Relaxed structures from a DFT study of an ordered monolayer of the carboxylic acid C8H8O2 (R-COOH → RCOO* + ½ H2, R = benzyl) on bare Ru(0001)

They can include metastable forms, forms that only their symmetry keeps from distorting, and reference structures, such as a clean host or a free molecule. Many lattices were held, and may come from another functional. Learned potentials proposed many of the starting structures, and made any amorphous part.

A slab (16 C, 14 H, 4 O and 28 Ru atoms), relaxed in rev-vdW-DF2 with the first 14 atoms held:
62
Lattice="-5.394 -4.6713 0 1.3485 -7.007 0 0 0 36" pbc="T T F"
Ru -4.045 -10.121 1
Ru -2.697 -7.786 1
Ru 0 -7.786 1
Ru -4.045 -5.45 1
Ru -1.348 -5.45 1
Ru -2.697 -3.114 1
Ru 0 -3.114 1
Ru -4.045 -8.564 3.126
Ru -1.348 -8.564 3.126
Ru -2.697 -6.228 3.126
Ru 0 -6.228 3.126
Ru -4.045 -3.893 3.126
Ru -1.348 -3.893 3.126
Ru 0 -1.557 3.126
Ru -4.038 -10.123 5.275
Ru -2.687 -7.785 5.275
Ru -0.003 -7.783 5.279
Ru -1.355 -5.454 5.275
Ru -4.045 -5.449 5.274
Ru -2.687 -3.119 5.274
Ru -0.002 -3.115 5.272
Ru -4.077 -8.537 7.294
Ru -4.042 -3.898 7.343
Ru -1.319 -3.879 7.316
Ru -0.008 -1.604 7.31
Ru -1.344 -8.561 7.365
Ru -2.714 -6.246 7.368
Ru 0.03 -6.203 7.35
O -1.502 -8.369 9.435
O 0.281 -6.086 9.441
O -4.206 -3.829 9.419
O -2.663 -6.423 9.464
C -3.974 -10.598 9.995
C -2.022 -7.366 10.042
H -0.502 -3.93 10.159
H -2.567 -3.131 11.14
H -4.273 -6.12 11.175
C -0.666 -4.073 11.232
H -3.101 -9.264 11.344
C -3.883 -10.037 11.402
C -1.749 -7.283 11.522
H -1.035 -6.444 11.594
H -1.187 -8.181 11.813
C -1.839 -3.595 11.804
C 0.268 -4.775 12.006
H -3.455 -10.817 12.052
C -4.05 -6.37 12.216
C -2.842 -7.003 12.525
H -0.51 -0.901 12.979
C -4.951 -6.044 13.233
C -2.068 -3.738 13.174
C 0.036 -4.908 13.382
H -2.994 -3.368 13.625
C -2.575 -7.329 13.864
H 0.767 -5.44 14
C -1.115 -4.377 13.966
H -1.637 -7.837 14.113
C -4.657 -6.33 14.566
C -3.465 -6.986 14.88
H -1.282 -4.493 15.04
H 0.025 -1.398 15.354
H -3.232 -7.239 15.918

A slab (16 C, 14 H, 4 O and 28 Ru atoms), relaxed in rev-vdW-DF2 with the first 14 atoms held:
62
Lattice="-9.4395 2.3357 0 0 -4.6713 0 0 0 36" pbc="T T F"
Ru -5.394 -3.114 1
Ru -2.697 -3.114 1
Ru 0 -3.114 1
Ru -6.742 -0.779 1
Ru -4.045 -0.779 1
Ru -1.349 -0.779 1
Ru -8.091 1.557 1
Ru -1.349 -3.893 3.126
Ru -8.091 -1.557 3.126
Ru -5.394 -1.557 3.126
Ru -2.697 -1.557 3.126
Ru 0 -1.557 3.126
Ru -6.742 0.779 3.126
Ru -4.045 0.779 3.126
Ru -5.397 -3.119 5.271
Ru -2.691 -3.116 5.266
Ru -0.001 -3.116 5.287
Ru -6.742 -0.774 5.269
Ru -4.043 -0.788 5.254
Ru -1.343 -0.777 5.271
Ru -8.086 1.552 5.29
Ru -5.34 -1.57 7.299
Ru -2.747 -1.566 7.3
Ru -8.059 -1.546 7.347
Ru -4.042 0.774 7.311
Ru -1.372 -3.905 7.352
Ru -0.03 -1.545 7.357
Ru -6.713 0.761 7.366
O -1.461 -4.158 9.43
O -7.815 -1.46 9.403
O -0.315 -1.443 9.425
O -6.578 0.437 9.462
C -6.98 -0.665 9.966
C -1.049 -0.562 9.99
H -5.572 -1.917 10.757
H -4.486 0.798 10.774
C -6.325 -1.232 11.207
H -2.673 -0.671 11.314
H -9.267 -1.073 11.365
C -1.586 -0.872 11.366
H -1.454 -1.951 11.534
H -7.041 -1.906 11.698
C -4.707 0.635 11.834
C -5.645 -0.338 12.206
C -0.127 -3.71 12.373
H -3.336 -2.518 12.499
C -1.017 -0.103 12.534
C -4.056 -3.276 12.806
H -8.415 0.171 13.343
C -9.083 -0.681 13.486
C -5.871 -0.558 13.572
C -1.411 -0.464 13.83
H -6.557 -1.351 13.876
H -2.114 -1.288 13.971
C -4.318 -3.478 14.163
C -5.221 0.204 14.545
C -0.02 -3.398 14.774
H -3.805 -2.874 14.915
C -0.909 0.21 14.942
H -9.075 -0.518 15.64
H -5.419 0.014 15.603
H -1.222 -0.093 15.945

A slab (16 C, 14 H, 4 O and 28 Ru atoms), relaxed in rev-vdW-DF2 with the first 14 atoms held:
62
Lattice="-5.394 -4.6713 0 1.3485 -7.007 0 0 0 36" pbc="T T F"
Ru -4.045 -10.121 1
Ru -2.697 -7.786 1
Ru 0 -7.786 1
Ru -4.045 -5.45 1
Ru -1.348 -5.45 1
Ru -2.697 -3.114 1
Ru 0 -3.114 1
Ru -4.045 -8.564 3.126
Ru -1.348 -8.564 3.126
Ru -2.697 -6.228 3.126
Ru 0 -6.228 3.126
Ru -4.045 -3.893 3.126
Ru -1.348 -3.893 3.126
Ru 0 -1.557 3.126
Ru -4.047 -10.117 5.273
Ru -2.688 -7.792 5.279
Ru -0.002 -7.786 5.272
Ru -4.037 -5.452 5.272
Ru -1.351 -5.45 5.28
Ru -2.701 -3.118 5.272
Ru 0.009 -3.116 5.275
Ru -1.318 -8.549 7.316
Ru -0.005 -6.275 7.311
Ru -4.059 -3.91 7.349
Ru -1.317 -3.865 7.344
Ru -0.031 -1.529 7.294
Ru -4.045 -8.569 7.359
Ru -2.692 -6.229 7.369
O -3.985 -4.064 9.413
O -1.099 -3.678 9.425
O -4.238 -8.522 9.461
O -2.837 -6.019 9.455
C -3.334 -4.988 10.016
C 0.038 -3.585 10.012
H -0.888 -6.219 10.868
H -4.828 -6.674 11.236
C 0.015 -2.949 11.387
C -3.194 -4.77 11.504
H -2.998 -9.017 11.571
H -2.766 -3.753 11.575
H -1.026 -2.673 11.604
C -1.198 -6.317 11.911
H -4.21 -4.653 11.915
C -2.383 -5.714 12.353
C -3.535 -8.971 12.523
H 0.526 -7.486 12.456
C 0.618 -3.657 12.577
C -0.406 -7.038 12.807
H -3.367 -3.012 13.644
C -2.995 -9.533 13.68
C -2.764 -5.879 13.694
C -0.06 -3.584 13.801
H -1.031 -3.082 13.847
H -3.7 -5.432 14.044
C -0.775 -7.168 14.144
C -1.967 -6.593 14.586
H -0.136 -7.719 14.84
C -3.676 -9.464 14.896
C 0.482 -4.149 14.955
H -2.284 -6.707 15.625
H -3.241 -9.907 15.796
H -0.07 -4.097 15.897

A slab (16 C, 14 H, 4 O and 32 Ru atoms), relaxed in rev-vdW-DF2 with the first 16 atoms held:
66
Lattice="-10.788 0 0 0 -4.6713 0 0 0 36" pbc="T T F"
Ru -8.091 -3.114 1
Ru -5.394 -3.114 1
Ru -2.697 -3.114 1
Ru 0 -3.114 1
Ru -9.44 -0.779 1
Ru -6.742 -0.779 1
Ru -4.045 -0.779 1
Ru -1.348 -0.779 1
Ru -9.44 -3.893 3.126
Ru -6.742 -3.893 3.126
Ru -4.045 -3.893 3.126
Ru -1.348 -3.893 3.126
Ru -8.091 -1.557 3.126
Ru -5.394 -1.557 3.126
Ru -2.697 -1.557 3.126
Ru 0 -1.557 3.126
Ru -8.092 -3.124 5.274
Ru -5.389 -3.117 5.265
Ru -2.698 -3.127 5.261
Ru -0.002 -3.113 5.256
Ru -9.444 -0.782 5.266
Ru -6.741 -0.788 5.274
Ru -4.043 -0.777 5.255
Ru -1.346 -0.791 5.262
Ru -9.466 -3.912 7.346
Ru -6.706 -3.884 7.334
Ru -3.989 -3.904 7.308
Ru -1.365 -3.899 7.322
Ru -5.367 -1.576 7.344
Ru -2.679 -1.564 7.322
Ru -0.055 -1.57 7.309
Ru -8.128 -1.548 7.335
O -9.415 -4.108 9.425
O -6.522 -3.744 9.398
O -5.411 -1.773 9.422
O -8.306 -1.409 9.399
C -5.97 -2.759 10.002
C -8.852 -0.421 10.005
H -0.448 -3.923 10.974
H -3.568 -1.599 10.95
C -5.981 -2.848 11.511
C -8.824 -0.506 11.515
H -5.573 -3.848 11.752
H -7.042 -2.884 11.811
H -9.232 -1.504 11.762
H -7.76 -0.545 11.802
C 0 -3.606 11.92
C -4.009 -1.28 11.899
C -9.544 -4.121 12.309
C -5.251 -1.794 12.298
H -2.377 -4.627 12.364
H -1.63 -2.284 12.4
C -0.664 -2.675 12.721
C -3.34 -0.347 12.693
C -8.994 -3.685 13.524
C -5.792 -1.355 13.517
H -8.028 -4.088 13.846
H -6.757 -1.756 13.845
C -3.887 -4.586 13.902
C -0.107 -2.244 13.926
C -9.66 -2.756 14.328
C -5.119 -0.426 14.315
H -3.36 -3.845 14.508
H -0.628 -1.502 14.537
H -9.209 -2.427 15.268
H -5.562 -0.096 15.258

A slab (16 C, 14 H, 4 O and 32 Ru atoms), relaxed in rev-vdW-DF2 with the first 16 atoms held:
66
Lattice="-6.7425 -2.3357 0 1.3485 -7.007 0 0 0 36" pbc="T T F"
Ru -5.394 -7.786 1
Ru -2.697 -7.786 1
Ru -4.045 -5.45 1
Ru -1.349 -5.45 1
Ru -5.394 -3.114 1
Ru -2.697 -3.114 1
Ru 0 -3.114 1
Ru -1.349 -0.779 1
Ru -4.045 -8.564 3.126
Ru -5.394 -6.228 3.126
Ru -2.697 -6.228 3.126
Ru 0 -6.228 3.126
Ru -4.046 -3.893 3.126
Ru -1.349 -3.893 3.126
Ru -2.697 -1.557 3.126
Ru 0 -1.557 3.126
Ru -5.389 -7.777 5.262
Ru -2.698 -7.785 5.27
Ru -4.054 -5.444 5.259
Ru -1.353 -5.443 5.262
Ru -5.398 -3.11 5.289
Ru -2.702 -3.114 5.266
Ru 0.002 -3.115 5.269
Ru -1.347 -0.782 5.267
Ru -2.697 -6.26 7.307
Ru -5.39 -6.235 7.319
Ru -0.048 -6.211 7.3
Ru -2.708 -1.506 7.312
Ru -0.009 -1.546 7.35
Ru -4.065 -8.55 7.37
Ru -4.02 -3.901 7.373
Ru -1.352 -3.902 7.356
O -4.336 -8.679 9.449
O -1.501 -3.931 9.44
O -0.083 -1.296 9.418
O -3.768 -3.92 9.471
C -2.626 -3.948 10.048
C -6.352 -2.605 10.015
H -2.978 -6.503 10.367
H 0.385 -2.843 11.092
H -3.81 -1.693 11.307
C -2.499 -6.559 11.353
H 0.301 -7.083 11.536
C -6.684 -2.43 11.477
C -2.587 -4.029 11.556
H -4.969 -8.448 11.782
C -2.215 -7.814 11.894
H -3.584 -3.772 11.948
H -1.863 -3.281 11.917
C -2.201 -5.396 12.071
C -6.059 -4.841 12.088
C -6.149 -3.482 12.424
H -5.505 -6.813 12.745
C -5.569 -5.76 13.019
C -1.642 -7.923 13.163
C -1.608 -5.511 13.335
H -2.777 -1.898 13.592
C -5.744 -3.075 13.704
C -1.334 -6.765 13.882
H -1.365 -4.605 13.898
H -5.799 -2.015 13.97
C -5.161 -5.347 14.289
C -5.251 -3.996 14.63
H -0.871 -6.84 14.869
H -4.762 -6.072 15.002
H -4.93 -3.654 15.617

A slab (16 C, 14 H, 4 O and 32 Ru atoms), relaxed in rev-vdW-DF2 with the first 16 atoms held:
66
Lattice="0 9.3427 0 -5.394 0 0 0 0 36" pbc="T T F"
Ru -2.697 1.557 1
Ru 0 1.557 1
Ru -4.045 3.893 1
Ru -1.349 3.893 1
Ru -2.697 6.228 1
Ru 0 6.228 1
Ru -4.045 8.564 1
Ru -1.349 8.564 1
Ru -4.045 0.779 3.126
Ru -1.349 0.779 3.126
Ru -2.697 3.114 3.126
Ru 0 3.114 3.126
Ru -4.045 5.45 3.126
Ru -1.349 5.45 3.126
Ru -2.697 7.786 3.126
Ru 0 7.786 3.126
Ru -2.699 1.544 5.269
Ru -0.001 1.553 5.261
Ru -4.049 3.884 5.263
Ru -1.347 3.883 5.267
Ru -2.699 6.214 5.269
Ru 0 6.226 5.261
Ru -4.049 8.555 5.263
Ru -1.349 8.554 5.267
Ru -4.08 0.778 7.307
Ru -5.355 3.1 7.304
Ru -4.08 5.448 7.307
Ru -5.355 7.772 7.305
Ru -1.346 0.752 7.356
Ru -2.703 3.108 7.37
Ru -1.345 5.424 7.356
Ru -2.704 7.779 7.37
O -1.387 0.548 9.438
O -1.388 5.22 9.438
O -2.46 3.227 9.452
O -2.46 7.898 9.453
C -1.799 4.164 10.023
C -1.797 8.833 10.023
H -4.52 0.297 10.484
H -4.526 4.975 10.478
C -4.764 0.693 11.475
H -3.008 1.908 11.543
H -1.014 2.94 11.542
C -1.463 3.95 11.486
C -4.767 5.368 11.472
H -3.012 6.584 11.537
H -1.012 7.61 11.543
C -1.461 8.62 11.487
H -2.414 3.898 12.039
H -2.412 8.567 12.039
C -0.546 0.286 12.117
C -3.907 1.608 12.079
C -0.547 4.958 12.116
C -3.908 6.281 12.076
C -4.203 2.124 13.344
C -4.201 6.795 13.343
C -0.834 0.802 13.386
C -0.83 5.471 13.388
H -3.534 2.849 13.817
H -3.531 7.519 13.815
H -1.752 0.494 13.894
H -1.746 5.16 13.899
C -5.366 1.717 13.999
C -5.361 6.384 14.001
H -0.218 2.119 14.985
H -0.21 6.784 14.988

A slab (8 C, 7 H, 2 O and 20 Ru atoms), relaxed in rev-vdW-DF2 with the first 10 atoms held:
37
Lattice="-6.7425 -2.3357 0 0 -4.6713 0 0 0 36" pbc="T T F"
Ru -4.045 -5.45 1
Ru -5.394 -3.114 1
Ru -2.697 -3.114 1
Ru 0 -3.114 1
Ru -1.349 -0.779 1
Ru -5.394 -6.228 3.126
Ru -4.045 -3.893 3.126
Ru -1.349 -3.893 3.126
Ru -2.697 -1.557 3.126
Ru 0 -1.557 3.126
Ru -6.741 -5.455 5.267
Ru -4.041 -5.454 5.274
Ru -5.389 -3.115 5.27
Ru -2.698 -3.119 5.274
Ru -1.351 -0.787 5.277
Ru -5.439 -6.24 7.317
Ru -1.293 -3.884 7.314
Ru -0.003 -1.56 7.324
Ru -4.055 -3.916 7.361
Ru -2.681 -1.558 7.378
O -3.996 -4.113 9.432
O -2.807 -1.37 9.469
H -5.681 -6.229 9.982
C -3.453 -5.096 10.041
H -0.59 -0.928 10.618
C -5.672 -6.617 11.011
C -6.624 -2.9 11.37
C -3.641 -5.169 11.538
C -4.71 -6.175 11.924
H -3.912 -4.166 11.904
H -2.684 -5.455 12.001
C -6.647 -3.407 12.671
H -0.626 -1.845 12.948
C -4.747 -2.012 13.231
C -5.713 -2.949 13.605
H -4.003 -1.676 13.959
H -5.719 -3.347 14.622

A slab (8 C, 7 H, 2 O and 20 Ru atoms), relaxed in rev-vdW-DF2 with the first 10 atoms held:
37
Lattice="-6.7425 -2.3357 0 0 -4.6713 0 0 0 36" pbc="T T F"
Ru -4.045 -5.45 1
Ru -5.394 -3.114 1
Ru -2.697 -3.114 1
Ru 0 -3.114 1
Ru -1.349 -0.779 1
Ru -5.394 -6.228 3.126
Ru -4.045 -3.893 3.126
Ru -1.349 -3.893 3.126
Ru -2.697 -1.557 3.126
Ru 0 -1.557 3.126
Ru -4.04 -5.458 5.276
Ru -5.394 -3.119 5.267
Ru -2.692 -3.12 5.272
Ru 0 -3.114 5.272
Ru -1.348 -0.782 5.274
Ru -5.391 -6.228 7.325
Ru -6.694 -3.901 7.319
Ru -4.099 -3.886 7.315
Ru -1.333 -3.917 7.367
Ru -2.707 -1.557 7.364
O -2.614 -1.364 9.439
O -1.421 -4.106 9.454
C -2.043 -5.06 10.037
H -3.841 -3.175 10.416
C -4.231 -3.607 11.344
H -5.989 -2.372 11.305
C -2.136 -5.028 11.543
H -1.36 -4.339 11.916
C -5.445 -3.146 11.854
H -1.918 -1.368 11.921
C -3.494 -4.576 12.036
C -5.93 -3.647 13.065
C -3.999 -5.092 13.235
H -0.123 -0.935 13.484
C -5.208 -4.625 13.751
H -3.445 -1.202 13.764
H -5.59 -5.033 14.69

A slab (8 C, 7 H, 2 O and 20 Ru atoms), relaxed in rev-vdW-DF2 with the first 10 atoms held:
37
Lattice="-6.7425 -2.3357 0 0 -4.6713 0 0 0 36" pbc="T T F"
Ru -4.045 -5.45 1
Ru -5.394 -3.114 1
Ru -2.697 -3.114 1
Ru 0 -3.114 1
Ru -1.349 -0.779 1
Ru -5.394 -6.228 3.126
Ru -4.045 -3.893 3.126
Ru -1.349 -3.893 3.126
Ru -2.697 -1.557 3.126
Ru 0 -1.557 3.126
Ru -4.047 -5.455 5.267
Ru -5.393 -3.114 5.272
Ru -2.691 -3.123 5.277
Ru 0 -3.118 5.274
Ru -1.343 -0.784 5.271
Ru -5.346 -6.237 7.319
Ru -4.045 -3.893 7.328
Ru -2.751 -1.548 7.312
Ru -6.729 -3.916 7.366
Ru -1.357 -3.895 7.365
O -1.283 -3.695 9.444
O -0.138 -1.738 9.445
C -0.774 -2.68 10.029
H -3.426 -2.033 10.611
H -5.579 -2.806 11.53
C -3.434 -2.692 11.488
C -0.917 -2.587 11.533
H -0.784 -1.527 11.806
C -4.651 -3.113 12.019
H -0.069 -3.141 11.975
C -2.226 -3.101 12.069
C -4.676 -3.939 13.148
C -2.26 -3.946 13.184
H -5.628 -4.261 13.576
H -1.32 -4.277 13.639
C -3.479 -4.361 13.726
H -3.491 -5.024 14.594
